First-principles data

Calculations on Sr$_{2}$Mg$_{6}$RhIr in Fm$\bar{3}$m with r2SCAN yield an electronic density of states at the Fermi level N(E$_{F}$) of 0.46 per eV per atom.
Calculations on Fe5Co6Si in Immm with r2SCAN yield an electronic density of states at the Fermi level N(E$_{F}$) of 0.29 per eV per atom.
Calculations on Mn$_{3}$Pd$_{12}$Zn in P4/mmm with r2SCAN yield an electronic density of states at the Fermi level N(E$_{F}$) of 0.86 per eV per atom.
Calculations on Y$_{5}$Pd$_{4}$Ge$_{6}$ in Immm with r2SCAN yield an electronic density of states at the Fermi level N(E$_{F}$) of 0.25 per eV per atom.
With r2SCAN, we obtain for Sr$_{2}$Ir$_{3}$ in Cmce an electronic density of states at the Fermi level N(E$_{F}$) of 0.55 per eV per atom.
Calculations on Co$_{4}$PdGa$_{5}$ in P4/mmm with r2SCAN yield an electronic density of states at the Fermi level N(E$_{F}$) of 0.34 per eV per atom.
With r2SCAN, we obtain for NaCd4As3 in R-3m an electronic density of states at the Fermi level N(E$_{F}$) of 0.005 per eV per atom.
With r2SCAN, we obtain for Mg$_{2}$Ga$_{4}$Sn in P$\bar{1}$ an electronic density of states at the Fermi level N(E$_{F}$) of 0.28 per eV per atom.
Calculations on V$_{2}$Fe$_{2}$Co in Cmcm with r2SCAN yield an electronic density of states at the Fermi level N(E$_{F}$) of 0.90 per eV per atom.
With r2SCAN, we obtain for Sc4Pd2CuAl in R-3m an electronic density of states at the Fermi level N(E$_{F}$) of 0.55 per eV per atom.
Calculations on ScRhAu4 in C2/m with r2SCAN yield an electronic density of states at the Fermi level N(E$_{F}$) of 0.54 per eV per atom.
With r2SCAN, we obtain for La$_{8}$Co$_{3}$Rh$_{2}$ in C2/m an electronic density of states at the Fermi level N(E$_{F}$) of 0.67 per eV per atom.
With r2SCAN, we obtain for Bi$_{3}$O$_{2}$(PO$_{4}$)$_{2}$ in P$\bar{1}$ an electronic density of states at the Fermi level N(E$_{F}$) of 0.25 per eV per atom.
With r2SCAN, we obtain for Y$_{3}$Pt$_{7}$Ga$_{4}$ in C2/m an electronic density of states at the Fermi level N(E$_{F}$) of 0.39 per eV per atom.
Calculations on FeNiCuGe2 in Pmma with r2SCAN yield an electronic density of states at the Fermi level N(E$_{F}$) of 0.39 per eV per atom.
With r2SCAN, we obtain for BaMgPd$_{2}$ in Pmmn an electronic density of states at the Fermi level N(E$_{F}$) of 0.39 per eV per atom.
With r2SCAN, we obtain for Y$_{3}$RuAg$_{2}$ in P4/mmm an electronic density of states at the Fermi level N(E$_{F}$) of 0.62 per eV per atom.
With r2SCAN, we obtain for Sc$_{5}$GeBi$_{2}$ in Pnma an electronic density of states at the Fermi level N(E$_{F}$) of 0.71 per eV per atom.
Calculations on Ca$_{2}$Ni$_{4}$RhGe$_{3}$ in P$\bar{4}$m2 with r2SCAN yield an electronic density of states at the Fermi level N(E$_{F}$) of 0.80 per eV per atom.
With r2SCAN, we obtain for UCoAl$_{4}$ in P$\bar{6}$2m an electronic density of states at the Fermi level N(E$_{F}$) of 0.53 per eV per atom.
With r2SCAN, we obtain for Ca5Rh2Ag2 in Cmce an electronic density of states at the Fermi level N(E$_{F}$) of 0.47 per eV per atom.
Calculations on Ni3ZnN in Pm-3m with r2SCAN yield an electronic density of states at the Fermi level N(E$_{F}$) of 0.48 per eV per atom.
Calculations on NpAuGa in P6$_{3}$/mmc with r2SCAN yield an electronic density of states at the Fermi level N(E$_{F}$) of 0.72 per eV per atom.
With r2SCAN, we obtain for cobalt distannide (CoSn$_{2}$) in C2/m an electronic density of states at the Fermi level N(E$_{F}$) of 0.60 per eV per atom.